Formula & Symmetry & Theory & Phonon-limited resistivity at 300 K [μΩ cm] \\
\hline
TiBeB & P6$_3$/mmc, hexagonal & r²SCAN & 14 \\
Sc$_3$P$_2$S & P$\bar{3}$m1, trigonal & r²SCAN & 15 \\
Mo2Tc & P-3m1 & r²SCAN & 28 \\
LiHf$_3$AlC$_4$ & R3m, rhombohedral & r²SCAN & 60 \\
Zr$_2$Nb$_2$Zn & I4/mmm, tetragonal & r²SCAN & 46 \\
YSc$_2$P$_2$S & Immm, orthorhombic & r²SCAN & 15 \\
Cu$_7$Ni$_2$Te$_{12}$ & P$\bar{3}$1m, trigonal & r²SCAN & 81 \\
KZr$_5$N$_6$ & P$\bar{6}$m2, hexagonal & r²SCAN & 134 \\